Q: What does r2SCAN give for Ni2PtAl3 (P4/mmm)?
A: The ⟨V_Bader⟩(Ni) is 17.8 Å3, the ⟨V_Bader⟩(Pt) is 23.1 Å3 and the ⟨V_Bader⟩(Al) is 5.7 Å3.

Task: estimate the r2SCAN+rVV10 result for (H3O)HSO4 (P212121).
Answer: ⟨V_Bader⟩(H) 1.3 Å3, ⟨V_Bader⟩(S) 3.5 Å3 and ⟨V_Bader⟩(O) 15.7 Å3

Task: estimate the r2SCAN result for Y7Mg (Fm-3m).
Answer: ⟨V_Bader⟩(Y) 30.1 Å3 and ⟨V_Bader⟩(Mg) 36.5 Å3

Q: What does r2SCAN give for Ag5Au4Ga (P-1)?
A: The ⟨V_Bader⟩(Ag) is 16.1 Å3, the ⟨V_Bader⟩(Au) is 19.5 Å3 and the ⟨V_Bader⟩(Ga) is 13.9 Å3.

Q: What does r2SCAN+rVV10 give for CsZnScTe3 (Cmcm)?
A: The ⟨V_Bader⟩(Cs) is 38.3 Å3, the ⟨V_Bader⟩(Zn) is 15.8 Å3, the ⟨V_Bader⟩(Sc) is 11.9 Å3 and the ⟨V_Bader⟩(Te) is 44.8 Å3.

Task: estimate the r2SCAN+rVV10 result for SrCaAgTe3 (Cmcm).
Answer: ⟨V_Bader⟩(Ag) 22.7 Å3, ⟨V_Bader⟩(Sr) 20.6 Å3, ⟨V_Bader⟩(Ca) 14.4 Å3 and ⟨V_Bader⟩(Te) 42.6 Å3

Task: estimate the r2SCAN result for Hf3MoB4 (Pm).
Answer: ⟨V_Bader⟩(Hf) 12.9 Å3, ⟨V_Bader⟩(Mo) 15.6 Å3 and ⟨V_Bader⟩(B) 10.7 Å3

Task: estimate the r2SCAN result for YFeB14 (Imma).
Answer: ⟨V_Bader⟩(Y) 13.4 Å3, ⟨V_Bader⟩(Fe) 8.8 Å3 and ⟨V_Bader⟩(B) 7.5 Å3